monoclinic O15Pb16Te (Cm, monoclinic) was studied in HSE06+D3, where its formation energy from the elements equals -0.93 eV per atom.

tetragonal As32Mg8Si17Zn7 (I-4, tetragonal) (spin-paired calculation) was studied in r2SCANh, where its mass per unit volume equals 4.07 g cm⁻³.